Computed values

SiO2(101) (α-cristobalite, 4.9 single silanols/nm²), band of the Hf-O stretch of OH bonded to Hf (mixed with the motion of the slab's own bonds; Hf-O stretch of O bonded to Hf and Si; 2 modes per cell) at the reacting site after the step O-Hf(C5H5)2Cl* + H2O → O-Hf(C5H5)2(OH)* + HCl (earlier: HfCp2Cl2 binds at O-H and loses Cl as HCl), simulation cell of 1.6 nm²; r2SCAN+rVV10 (remark: the product may have lower forms); average length of the bonds undergoing the stretching vibration 2.007 angstrom; longitudinal Cartesian force constant between the bonded atoms 14.7 eV/Å²
otherwise H-covered Si(110), band of the Si-H stretch of SiH bonded to three Si (one mode per cell) at the reacting site before the step Cl* + H* → HCl(g) (at two top atoms that face each other across a trough (Ge-Cl and Ge-H)), 1.3 nm² cell; PBEsol; average length of the bonds undergoing the stretching vibration 1.505 angstrom
β-Si3N4(0001) (NH2: 6.0 nm⁻², NH: 6.0 nm⁻²), band of the N-H stretch of hydrogen-bonded NH bonded to Mo and Si (one mode per cell) at the reacting site after the step N-H* + Mo(NtBu)2(NMe2)2 → N-Mo(NtBu)2(NMe2)* + HNMe2, simulation cell of 1.5 nm²; rev-vdW-DF2 (remark: the product may have lower forms); average length of the bonds undergoing the stretching vibration 1.036 angstrom